Simulation summary

| Formula | System | Method | Remark | ΔE(molecule → 2 OH) [eV] |
|---|---|---|---|---|
| one extra H2O molecule (intact or dissociated into two OH groups) in amorphous In-Ga-Zn-O (In:Ga:Zn = 1:2:1) | at a site beside a void where it rests at charge 0 as two hydroxyls, with O bonded to Ga at 1.92 Å, Ga at 2.03 Å, and O bonded to Ga at 1.92 Å, Ga at 2.03 Å | r²SCAN | a learned potential made the glass; not checked against measurements, and a related check on crystals missed; one site in one model; includes a lasting rearrangement of the glass | -0.60 |
| one added water molecule (whole or as two hydroxyls) in amorphous In-Ga-Zn oxide (In:Ga:Zn = 4:2:3) | at a site beside a void where it rests at charge 0 as two hydroxyls, with O bonded to Zn at 1.93 Å, Ga at 1.96 Å, and O bonded to Ga at 1.92 Å, Zn at 1.97 Å, In at 2.44 Å | DD-PBE0 | a learned potential made the glass; not checked against measurements, and a related check on crystals missed; one site in one model | -0.85 |
| one added water molecule (whole or as two hydroxyls) in amorphous InGaZnO4 (cooled at 3 K/ps) | mean over sites beside voids | DD-PBE0 | a learned potential made the glass; not checked against measurements, and a related check on crystals missed | -0.49 |
| one added water molecule (whole or as two hydroxyls) in amorphous In-Ga-Zn oxide (In:Ga:Zn = 3:2:1) | at a site beside a void where it rests at charge 0 as two hydroxyls, with O bonded to Ga at 1.88 Å, In at 2.24 Å, and O bonded to Ga at 1.98 Å, In at 2.19 Å, In at 2.37 Å | HSE06 (relaxed in HSE06) | a learned potential made the glass; not checked against measurements, and a related check on crystals missed; one site in one model | -0.83 |
| one added water molecule (whole or as two hydroxyls) in amorphous In-Zn oxide (In:Zn = 2:1) | at a site beside a void where it rests at charge 0 as two hydroxyls, with O bonded to In at 2.20 Å, In at 2.31 Å, In at 2.40 Å, and O bonded to Zn at 2.02 Å, In at 2.26 Å | r²SCAN | a learned potential made the glass; not checked against measurements, and a related check on crystals missed; one site in one model | -0.28 |
| one extra H2O molecule (intact or dissociated into two OH groups) in amorphous In-Ga-Zn-O (In:Ga:Zn = 3:1:1) | at a site beside a void where it rests at charge 0 as two hydroxyls, with O bonded to In at 2.15 Å, In at 2.18 Å, Zn at 2.24 Å, and O bonded to In at 2.12 Å, In at 2.29 Å | HSE06 (relaxed in HSE06) | a learned potential made the glass; not checked against measurements, and a related check on crystals missed; one site in one model | -0.49 |
| one added water molecule (whole or as two hydroxyls) in amorphous Ga-Zn oxide (Ga:Zn = 1:1) | at a site beside a void where it rests at charge 0 as two hydroxyls, with O bonded to Zn at 1.96 Å, Zn at 2.02 Å, Zn at 2.14 Å, and O bonded to Zn at 1.95 Å, Zn at 1.99 Å, Zn at 2.35 Å | r²SCAN | a learned potential made the glass; not checked against measurements, and a related check on crystals missed; one site in one model | -0.12 |
| one added water molecule (whole or as two hydroxyls) in amorphous In-Zn oxide (In:Zn = 5:1) | at a site beside a void where it rests at charge 0 as two hydroxyls, with O bonded to Zn at 2.01 Å, Zn at 2.06 Å, In at 2.16 Å, and O bonded to In at 2.25 Å, In at 2.27 Å, In at 2.28 Å | HISS | a learned potential made the glass; not checked against measurements, and a related check on crystals missed; one site in one model; includes a lasting rearrangement of the glass | -0.70 |
| one extra H2O molecule (intact or dissociated into two OH groups) in amorphous In-Ga-Zn-O (In:Ga:Zn = 5:1:6) | at a site beside a void where it rests at charge 0 as a whole molecule, with O bonded to Zn at 2.05 Å, Zn at 2.29 Å | HISS | a learned potential made the glass; not checked against measurements, and a related check on crystals missed; one site in one model | 0.03 |
| one H2O inserted into the amorphous In₂O₃ network as either an intact molecule or a pair of hydroxyls | mean over sites beside voids | HISS | a learned potential made the glass; not checked against measurements, and a related check on crystals missed | -0.56 |
| one added water molecule (whole or as two hydroxyls) in amorphous Ga-Zn oxide (Ga:Zn = 1:2) | at a site beside a void where it rests at charge 0 as two hydroxyls, with O bonded to Ga at 1.87 Å, Zn at 1.98 Å, and O bonded to Zn at 1.95 Å, Zn at 2.03 Å, Zn at 2.05 Å | r²SCAN | a learned potential made the glass; not checked against measurements, and a related check on crystals missed; one site in one model; includes a lasting rearrangement of the glass | -0.74 |
| one added water molecule (whole or as two hydroxyls) in amorphous In-Ga oxide (In:Ga = 3:1) | at a site beside a void where it rests at charge 0 as two hydroxyls, with O bonded to Ga at 1.97 Å, In at 2.23 Å, In at 2.63 Å, and O bonded to Ga at 1.91 Å, In at 2.28 Å | HSE06 (relaxed in HSE06) | a learned potential made the glass; not checked against measurements, and a related check on crystals missed; one site in one model | -0.86 |
| one added water molecule (whole or as two hydroxyls) in amorphous In-Ga-Zn oxide (In:Ga:Zn = 1:3:2) | mean over sites beside voids | HSE06 | a learned potential made the glass; not checked against measurements, and a related check on crystals missed | -0.49 |
| one extra H2O molecule (intact or dissociated into two OH groups) in amorphous In-Ga-Zn-O (In:Ga:Zn = 2:3:1) | mean over sites beside voids | HSE06 | a learned potential made the glass; not checked against measurements, and a related check on crystals missed | -0.59 |
| one extra H2O molecule (intact or dissociated into two OH groups) in amorphous In-Ga-Zn-O (In:Ga:Zn = 1:3:6) | at a site beside a void where it rests at charge 0 as two hydroxyls, with O bonded to Ga at 1.86 Å, Ga at 1.90 Å, and O bonded to Zn at 1.97 Å, Zn at 2.04 Å, Zn at 2.07 Å | r²SCAN | a learned potential made the glass; not checked against measurements, and a related check on crystals missed; one site in one model | -1.11 |
| one added water molecule (whole or as two hydroxyls) in amorphous Ga-Zn oxide (Ga:Zn = 2:1) | at a site beside a void where it rests at charge 0 as a whole molecule, with O bonded to Zn at 2.14 Å | HISS | a learned potential made the glass; not checked against measurements, and a related check on crystals missed; one site in one model; includes a lasting rearrangement of the glass | -0.13 |
| one extra H2O molecule (intact or dissociated into two OH groups) in amorphous In-Ga-Zn-O (In:Ga:Zn = 1:1:2) | at a site beside a void where it rests at charge 0 as two hydroxyls, with O bonded to Zn at 1.94 Å, Zn at 2.00 Å, In at 2.35 Å, and O bonded to Zn at 2.05 Å, In at 2.21 Å | r²SCAN | a learned potential made the glass; not checked against measurements, and a related check on crystals missed; one site in one model; includes a lasting rearrangement of the glass | -0.89 |
| one extra H2O molecule (intact or dissociated into two OH groups) in amorphous In-Ga-Zn-O (In:Ga:Zn = 10:1:1) | at a site beside a void where it rests at charge 0 as two hydroxyls, with O bonded to In at 2.12 Å, In at 2.14 Å, and O bonded to In at 2.12 Å, In at 2.18 Å | DD-PBE0 | a learned potential made the glass; not checked against measurements, and a related check on crystals missed; one site in one model | -0.73 |
| one extra H2O molecule (intact or dissociated into two OH groups) in amorphous In-Ga-Zn-O (In:Ga:Zn = 2:1:2) | at a site beside a void where it rests at charge 0 as two hydroxyls, with O bonded to Ga at 2.10 Å, Zn at 2.19 Å, In at 2.28 Å, and O bonded to Ga at 1.92 Å, Zn at 2.20 Å, In at 2.22 Å | r²SCAN | a learned potential made the glass; not checked against measurements, and a related check on crystals missed; one site in one model | -0.10 |
| one extra H2O molecule (intact or dissociated into two OH groups) in amorphous In-Ga-Zn-O (In:Ga:Zn = 3:1:2) | at a site beside a void where it rests at charge 0 as two hydroxyls, with O bonded to Zn at 2.05 Å, In at 2.23 Å, In at 2.36 Å, and O bonded to In at 2.07 Å, In at 2.15 Å | HSE06 (relaxed in HSE06) | a learned potential made the glass; not checked against measurements, and a related check on crystals missed; one site in one model | -0.35 |
| one added water molecule (whole or as two hydroxyls) in amorphous In-Ga-Zn oxide (In:Ga:Zn = 4:1:1) | at a site beside a void where it rests at charge 0 as two hydroxyls, with O bonded to Zn at 2.08 Å, In at 2.26 Å, In at 2.26 Å, and O bonded to In at 2.09 Å, In at 2.17 Å | r²SCAN | a learned potential made the glass; not checked against measurements, and a related check on crystals missed; one site in one model | -0.41 |
| one added water molecule (whole or as two hydroxyls) in amorphous Ga2O3 | at a site beside a void where it rests at charge 0 as two hydroxyls, with O bonded to Ga at 1.93 Å, Ga at 2.07 Å, Ga at 2.23 Å, and O bonded to Ga at 1.98 Å, Ga at 2.05 Å | r²SCAN | a learned potential made the glass; not checked against measurements, and a related check on crystals missed; one site in one model | -0.29 |
| one added water molecule (whole or as two hydroxyls) in amorphous In-Ga oxide (In:Ga = 1:1) | at a site beside a void where it rests at charge 0 as two hydroxyls, with O bonded to In at 2.13 Å, In at 2.21 Å, and O bonded to In at 2.13 Å, In at 2.14 Å | HSE06 | a learned potential made the glass; not checked against measurements, and a related check on crystals missed; one site in one model | -0.55 |
| one added water molecule (whole or as two hydroxyls) in amorphous In-Zn oxide (In:Zn = 1:3) | at a site beside a void where it rests at charge 0 as two hydroxyls, with O bonded to Zn at 1.96 Å, Zn at 2.08 Å, Zn at 2.48 Å, and O bonded to Zn at 2.07 Å, In at 2.16 Å, Zn at 2.37 Å | DD-PBE0 | a learned potential made the glass; not checked against measurements, and a related check on crystals missed; one site in one model | -0.58 |
| one added water molecule (whole or as two hydroxyls) in amorphous In-Ga oxide (In:Ga = 2:1) | at a site beside a void where it rests at charge 0 as two hydroxyls, with O bonded to Ga at 1.91 Å, In at 2.25 Å, and O bonded to In at 2.09 Å, In at 2.13 Å | HSE06 (relaxed in HSE06) | a learned potential made the glass; not checked against measurements, and a related check on crystals missed; one site in one model | -0.73 |
| one added water molecule (whole or as two hydroxyls) in amorphous In-Zn oxide (In:Zn = 1:2) | at a site beside a void where it rests at charge 0 as two hydroxyls, with O bonded to Zn at 2.07 Å, Zn at 2.09 Å, In at 2.19 Å, and O bonded to Zn at 2.17 Å, In at 2.20 Å, Zn at 2.21 Å | HISS | a learned potential made the glass; not checked against measurements, and a related check on crystals missed; one site in one model | -0.71 |
| one extra H2O molecule (intact or dissociated into two OH groups) in amorphous In-Ga-Zn-O (In:Ga:Zn = 2:1:3) | at a site beside a void where it rests at charge 0 as two hydroxyls, with O bonded to Zn at 1.92 Å, Zn at 2.01 Å, In at 2.25 Å, and O bonded to Zn at 1.92 Å, Zn at 2.06 Å, Zn at 2.20 Å | HSE06 | a learned potential made the glass; not checked against measurements, and a related check on crystals missed; one site in one model | -0.38 |
| one added water molecule (whole or as two hydroxyls) in amorphous In-Ga-Zn oxide (In:Ga:Zn = 1:1:4) | at a site beside a void where it rests at charge 0 as two hydroxyls, with O bonded to Zn at 2.11 Å, In at 2.26 Å, and O bonded to Zn at 1.97 Å, Zn at 2.08 Å, Zn at 2.18 Å | HISS | a learned potential made the glass; not checked against measurements, and a related check on crystals missed; one site in one model; includes a lasting rearrangement of the glass | -0.72 |
| one extra H2O molecule (intact or dissociated into two OH groups) in amorphous In-Ga-Zn-O (In:Ga:Zn = 5:1:3) | at a site beside a void where it rests at charge 0 as two hydroxyls, with O bonded to In at 2.15 Å, In at 2.31 Å, and O bonded to Zn at 2.25 Å, In at 2.35 Å, In at 2.42 Å | r²SCAN | a learned potential made the glass; not checked against measurements, and a related check on crystals missed; one site in one model; includes a lasting rearrangement of the glass | -1.22 |
| one added water molecule (whole or as two hydroxyls) in amorphous In-Ga-Zn oxide (In:Ga:Zn = 1:4:1) | at a site beside a void where it rests at charge 0 as a whole molecule, with O bonded to In at 2.31 Å | HSE06 | a learned potential made the glass; not checked against measurements, and a related check on crystals missed; one site in one model | 0.07 |
| one added water molecule (whole or as two hydroxyls) in amorphous In-Ga oxide (In:Ga = 1:5) | at a site beside a void where it rests at charge 0 as two hydroxyls, with O bonded to Ga at 1.88 Å, Ga at 1.90 Å, and O bonded to Ga at 1.96 Å, Ga at 2.10 Å | HSE06 (relaxed in HSE06) | a learned potential made the glass; not checked against measurements, and a related check on crystals missed; one site in one model | -0.35 |
| one added water molecule (whole or as two hydroxyls) in amorphous In-Zn oxide (In:Zn = 1:1) | at a site beside a void where it rests at charge 0 as two hydroxyls, with O bonded to In at 2.12 Å, Zn at 2.16 Å, Zn at 2.29 Å, and O bonded to Zn at 2.04 Å, In at 2.29 Å, In at 2.33 Å | HISS | a learned potential made the glass; not checked against measurements, and a related check on crystals missed; one site in one model; includes a lasting rearrangement of the glass | -0.56 |